Computed values

We ran r2SCAN on VCuTe2 (space group P21/m) (↑↑↓↓ spin order) and found that its net magnetic moment μ is 0.00 Bohr magnetons per atom.
When copper(II) hexafluorozirconate (space group I4/m) is calculated with HSE06, the net magnetic moment μ is 0.12 Bohr magnetons per atom.
When IrNi7 (space group Fm-3m) (+3% [001] uniaxial strain) is calculated with LDA, the net magnetic moment μ is 0.41 Bohr magnetons per atom.
We ran MVS on RuRh4Ni (space group Amm2) and found that its net magnetic moment μ is 0.39 Bohr magnetons per atom.
We ran HSE06 on EuCa6 (space group R-3) (+1.2% biaxial strain in the (0001) plane) and found that its net magnetic moment μ is 1.19 Bohr magnetons per atom.
We ran r2SCAN on copper(II) tantalate (space group Cmmm) and found that its net magnetic moment μ is 0.11 Bohr magnetons per atom.
When Au4MnSe4 (space group I-42m) is calculated with r²SCAN+rVV10, the net magnetic moment μ is 0.44 Bohr magnetons per atom.
We ran HLE17 on BaVSSe2 (space group Amm2) (FM spin arrangement) and found that its net magnetic moment μ is 0.20 Bohr magnetons per atom.
When CuV3O8 (space group C2/m) (ε_biax = +1% in the (010) plane, all other strains zero) is calculated with PBEsol (remark: doubtful: the result may have an error that comes from the set-up or the analysis), the net magnetic moment μ is 0.00 Bohr magnetons per atom.
We ran r²SCAN+rVV10 on MnAl2TiO6 (space group R3) (-0.5% biaxial strain parallel to (0001)) (remark: not the ground state) and found that its net magnetic moment μ is 0.50 Bohr magnetons per atom.
We ran LDA on VW2Se4Te2 (space group P3m1) (cell parameters taken from TaW2Se4Te2) and found that its net magnetic moment μ is 0.09 Bohr magnetons per atom.
We ran MS2 on B2 RhMn (remark: not the ground state) and found that its net magnetic moment μ is 0.00 Bohr magnetons per atom.
When CoGaGe (space group P4/nmm) is calculated with rMS-RPBEl, the net magnetic moment μ is 0.18 Bohr magnetons per atom.
When Mn3FePd2Ni6 (space group Pmm2) is calculated with r2SCAN, the net magnetic moment μ is 1.60 Bohr magnetons per atom.
When manganese aluminium boride MAB phase (-1.2% biaxial strain parallel to (100)) is calculated with PBEsol, the net magnetic moment μ is 0.11 Bohr magnetons per atom.
When TaVTi2Se8 (space group P-1) (on the lattice of TaVSn2Se8) is calculated with r²SCAN+rVV10, the net magnetic moment μ is 0.17 Bohr magnetons per atom.
When Co2Cu7Sn3 (space group P3m1) is calculated with r2SCAN, the net magnetic moment μ is 0.22 Bohr magnetons per atom.
We ran PBEsol on MnFe2Pt2Ni5 (space group P4mm) (-2.4% [001] uniaxial strain) and found that its net magnetic moment μ is 1.21 Bohr magnetons per atom.
When VZrS2Se2 (space group C2/m) is calculated with r²SCAN+D3(BJ), the net magnetic moment μ is 0.18 Bohr magnetons per atom.
We ran r2SCAN on inverse trirutile WV2O6 (+1.5% [100] uniaxial strain) and found that its net magnetic moment μ is 0.44 Bohr magnetons per atom.
When MgRhCo2C (space group P4/mmm) (+1.5% biaxial strain parallel to (001)) is calculated with LDA (remark: doubtful: the smearing may have much effect on the result), the net magnetic moment μ is 0.13 Bohr magnetons per atom.
When CaMn3SiGe3O12 (space group R-3) (cell parameters taken from CaCu3SiGe3O12) is calculated with PBEsol, the net magnetic moment μ is 0.75 Bohr magnetons per atom.
We ran LDA+U on CuNiO2 (space group C2/m) (spin-parallel state) and found that its net magnetic moment μ is 0.25 Bohr magnetons per atom.
We ran PBEsol on Fe5Pb (space group P-3m1) (on the lattice of Fe5Ge) and found that its net magnetic moment μ is 1.67 Bohr magnetons per atom.